Simulation summary

1. Ta4N5 (I4/m), K on Ta's site: DFT (r2SCAN) q_Bader(K) 0.63 e, K site moment, m(K) 0 μB, defect relaxation volume 9.8 Å3, shortest potassium-nitrogen distance 2.32 angstrom, shortest potassium-tantalum distance 2.97 angstrom